First-principles data

formula	symmetry	system	method	remark	result
RuO<sub>2</sub> (ruthenium dioxide)	P4<sub>2</sub>/mnm, tetragonal	F hopping between interstitial positions, at the highest saddle for diffusion along [001], F next to 2 Ru and 6 O	DFT (r2SCAN)	run without spin, though r2SCAN would give the crystal moments	lower F vibrational frequency ħω normal to the jump path in a rigid host lattice 48 meV; upper local-mode energy ħω_⊥ of fluorine transverse to the path (frozen host) 73 meV
TiTaN2	I41/amd	interstitial F, most stable site, F next to 1 Ti and 2 Ta and 4 N, host N displaced off the lattice sites	DFT (r2SCAN)	the real crystal is probably full of vacancies, unlike this ideal one	energy quantum of the softest of the three localised fluorine vibrations with the host held fixed 49 meV; intermediate ħω of the three localized F modes in a rigid host lattice 50 meV; highest of the three localised-mode energies of fluorine (frozen host) 59 meV